[r2SCAN+rVV10] a free-standing (112) film of 8 cation layers cut from tetragonal (P42/nmc) Hf0.5Zr0.5O2, indexed on a 3.6 × 3.6 × 5.2 Å cell, Hf and Zr in alternate planes, with 3 H2O taken up on each face per 37 Å² cell (remark: not checked against measurements; it may have no barrier to the lower form; only metastable): average bond length of surface OH bridging 3 metal atoms = 2.31 Å, average Bader charge of surface OH bonded to 3 cations = -0.70 e, average Bader charge of surface H₂O not bonded to any cation = 0.00 e